Relaxed structures from a DFT study of these cases:
- pseudomorphic Ta on bare cubic TaN(100)
- Ta (Im-3m)

They can include metastable forms and reference structures, such as a clean host or a free molecule. Learned potentials proposed many of the starting structures, and made any amorphous part.

Whole layers (N3Ta4), relaxed in r2SCAN+rVV10 with the first 2 atoms held:
7
Lattice="3.1022 0 0 0 3.1022 0 0 0 26.5" pbc="T T F"
Ta 0 0 2
N 1.551 1.551 2
Ta 1.206 1.206 4.081
N 2.747 2.747 4.321
N 1.234 1.234 6.335
Ta 2.798 2.798 6.566
Ta 1.187 1.187 8.502

Whole layers (N3Ta4), relaxed in r2SCAN+rVV10 with the first 2 atoms held:
7
Lattice="3.1022 0 0 0 3.1022 0 0 0 26.5" pbc="T T F"
Ta 0 0 2
N 1.551 1.551 2
N 0 0 4.034
Ta 1.551 1.551 4.281
Ta 0 0 6.366
N 1.548 1.552 7.208
Ta 3.099 1.551 8.699

Whole layers (N3Ta4), relaxed in r2SCAN+rVV10 with the first 2 atoms held:
7
Lattice="3.1022 0 0 0 3.1022 0 0 0 26.5" pbc="T T F"
Ta 0 0 2
N 1.551 1.551 2
Ta 1.901 1.902 4.082
N 0.361 0.361 4.329
N 1.875 1.875 6.338
Ta 0.31 0.31 6.572
Ta 1.926 1.927 8.507

Whole layers (N3Ta4), relaxed in r2SCAN+rVV10 with the first 2 atoms held:
7
Lattice="3.1022 0 0 0 3.1022 0 0 0 26.5" pbc="T T F"
Ta 0 0 2
N 1.551 1.551 2
Ta 1.555 1.555 4.117
N 0.005 0.005 4.226
N 1.554 1.554 6.327
Ta 0.003 0.003 6.513
Ta 1.555 1.555 8.463

Whole layers (N3Ta4), relaxed in PBEsol with the first 2 atoms held:
7
Lattice="3.1022 0 0 0 3.1022 0 0 0 26.5" pbc="T T F"
Ta 0 0 2
N 1.551 1.551 2
Ta 1.55 1.55 4.125
N 3.101 3.101 4.182
N 1.55 1.55 6.324
Ta 3.101 3.101 6.431
Ta 1.55 1.55 8.414

Whole layers (N3Ta4), relaxed in rev-vdW-DF2 with the first 2 atoms held:
7
Lattice="3.1022 0 0 0 3.1022 0 0 0 26.5" pbc="T T F"
Ta 0 0 2
N 1.551 1.551 2
Ta 1.553 1.553 4.14
N 0.003 0.003 4.219
N 1.555 1.555 6.363
Ta 0.003 0.003 6.503
Ta 1.556 1.556 8.489

Whole layers (N3Ta4), relaxed in RPBE with the first 2 atoms held:
7
Lattice="3.1022 0 0 0 3.1022 0 0 0 26.5" pbc="T T F"
Ta 0 0 2
N 1.551 1.551 2
Ta 1.551 1.551 4.154
N 0 0 4.265
N 1.552 1.552 6.424
Ta 0.001 0.001 6.587
Ta 1.552 1.552 8.591

Whole layers (N3Ta4), relaxed in RPBE with the first 2 atoms held:
7
Lattice="3.1022 0 0 0 3.1022 0 0 0 26.5" pbc="T T F"
Ta 0 0 2
N 1.551 1.551 2
Ta 1.905 1.905 4.243
N 0.354 0.354 4.814
N 1.897 1.897 6.77
Ta 0.341 0.341 6.996
Ta 1.913 1.913 9.017

Whole layers (N3Ta5), relaxed in RPBE with the first 2 atoms held:
8
Lattice="3.1022 0 0 0 3.1022 0 0 0 26.5" pbc="T T F"
Ta 0 0 2
N 1.551 1.551 2
Ta 1.927 1.927 4.268
N 0.385 0.385 4.789
N 1.933 1.933 6.649
Ta 0.373 0.373 6.985
Ta 1.976 1.976 9.02
Ta 0.583 0.583 10.854

Whole layers (N3Ta5, net moment 0.3 μB), relaxed in r2SCAN+rVV10 with the first 2 atoms held:
8
Lattice="3.1022 0 0 0 3.1022 0 0 0 26.5" pbc="T T F"
Ta 0 0 2
N 1.551 1.551 2
Ta 1.551 1.551 4.118
N 0 0 4.261
N 1.551 1.551 6.29
Ta 0 0 6.614
Ta 1.551 1.551 8.511
Ta 3.102 3.102 10.224

Whole layers (N3Ta5), relaxed in r2SCAN+rVV10 with the first 2 atoms held:
8
Lattice="3.1022 0 0 0 3.1022 0 0 0 26.5" pbc="T T F"
Ta 0 0 2
N 1.551 1.551 2
Ta 1.915 1.915 4.096
N 0.376 0.376 4.359
N 1.914 1.914 6.309
Ta 0.351 0.351 6.645
Ta 1.961 1.961 8.558
Ta 0.494 0.494 10.295

Whole layers (N3Ta5), relaxed in PBEsol with the first 2 atoms held:
8
Lattice="3.1022 0 0 0 3.1022 0 0 0 26.5" pbc="T T F"
Ta 0 0 2
N 1.551 1.551 2
Ta 1.552 1.552 4.12
N 0.001 0.001 4.223
N 1.556 1.556 6.283
Ta 0.004 0.004 6.527
Ta 1.557 1.557 8.465
Ta 0.007 0.007 10.156

Whole layers (N3Ta5), relaxed in rev-vdW-DF2 with the first 2 atoms held:
8
Lattice="3.1022 0 0 0 3.1022 0 0 0 26.5" pbc="T T F"
Ta 0 0 2
N 1.551 1.551 2
Ta 1.551 1.551 4.138
N 3.102 3.102 4.267
N 1.551 1.551 6.327
Ta 3.102 3.102 6.601
Ta 1.551 1.551 8.548
Ta 3.101 3.101 10.28

Whole layers (N3Ta5), relaxed in RPBE with the first 2 atoms held:
8
Lattice="3.1022 0 0 0 3.1022 0 0 0 26.5" pbc="T T F"
Ta 0 0 2
N 1.551 1.551 2
Ta 1.58 1.58 4.154
N 0.028 0.028 4.329
N 1.579 1.579 6.398
Ta 0.023 0.023 6.692
Ta 1.615 1.615 8.689
Ta 0.159 0.159 10.512

Whole layers (N3Ta5), relaxed in RPBE with the first 2 atoms held:
8
Lattice="3.1022 0 0 0 3.1022 0 0 0 26.5" pbc="T T F"
Ta 0 0 2
N 1.551 1.551 2
Ta 1.923 1.923 4.272
N 0.387 0.387 4.794
N 1.937 1.937 6.65
Ta 0.386 0.386 6.988
Ta 1.89 1.89 9.02
Ta 0.185 0.185 10.849

Whole layers (N3Ta6), relaxed in r2SCAN+rVV10 with the first 2 atoms held:
9
Lattice="3.1022 0 0 0 3.1022 0 0 0 26.5" pbc="T T F"
Ta 0 0 2
N 1.551 1.551 2
Ta 1.922 1.922 4.098
N 0.383 0.383 4.362
N 1.915 1.915 6.324
Ta 0.354 0.354 6.66
Ta 1.926 1.926 8.576
Ta 0.383 0.383 10.288
Ta 1.943 1.943 11.944

Whole layers (N3Ta6), relaxed in PBEsol with the first 2 atoms held:
9
Lattice="3.1022 0 0 0 3.1022 0 0 0 26.5" pbc="T T F"
Ta 0 0 2
N 1.551 1.551 2
Ta 1.552 1.552 4.123
N 0.001 0.001 4.212
N 1.552 1.552 6.296
Ta 0.001 0.001 6.537
Ta 1.552 1.552 8.474
Ta 0 0 10.175
Ta 1.551 1.551 11.805

Whole layers (N3Ta6), relaxed in rev-vdW-DF2 with the first 2 atoms held:
9
Lattice="3.1022 0 0 0 3.1022 0 0 0 26.5" pbc="T T F"
Ta 0 0 2
N 1.551 1.551 2
Ta 1.553 1.553 4.14
N 0.002 0.002 4.254
N 1.555 1.555 6.336
Ta 0.004 0.004 6.614
Ta 1.555 1.555 8.552
Ta 0.004 0.004 10.285
Ta 1.555 1.555 11.953

Whole layers (N3Ta6), relaxed in RPBE with the first 2 atoms held:
9
Lattice="3.1022 0 0 0 3.1022 0 0 0 26.5" pbc="T T F"
Ta 0 0 2
N 1.551 1.551 2
Ta 1.551 1.551 4.157
N 3.102 3.102 4.304
N 1.551 1.551 6.394
Ta 3.101 3.101 6.708
Ta 1.551 1.551 8.665
Ta 3.102 3.102 10.466
Ta 1.551 1.551 12.212

Whole layers (N3Ta6), relaxed in RPBE with the first 2 atoms held:
9
Lattice="3.1022 0 0 0 3.1022 0 0 0 26.5" pbc="T T F"
Ta 0 0 2
N 1.551 1.551 2
Ta 1.931 1.931 4.26
N 0.395 0.395 4.756
N 1.945 1.945 6.63
Ta 0.389 0.389 6.977
Ta 1.946 1.946 8.971
Ta 0.395 0.395 10.766
Ta 1.949 1.949 12.497
